Within harmonic transition-state theory on r2SCAN+rVV10//rev-vdW-DF2, dissociation of adsorbed Ru(PF3) into Ru* and PF3* on Ru(0001) (remark: the same calculation in rev-vdW-DF2 missed its lab check on barriers; a bond is so stretched that an adsorbate may be little more than its pieces; a ligand is bound by another atom than usual) is found to have a log10 of the rate constant of the forward reaction in s⁻¹ at 200 °C of 7.3, a log10 of the rate constant of the forward reaction in s⁻¹ at 300 °C of 8.3 and a log10 of the rate constant of the forward reaction in s⁻¹ at 400 °C of 8.9.